With HSE06//r2SCAN+rVV10, we obtain for the removal of one surface atom as SiH3(g) on Si(110)-H surface with 9.6 nm⁻² of additional adsorbed H on top of one H per top Si atom (surface unit cell of 1.25 nm²) (remark: not checked against measurements; a rebuilt layer, which a real surface needn't reach; an upper bound) a minimum removal energy over the sites sampled, any ligands coming from the surface of 3.16 eV.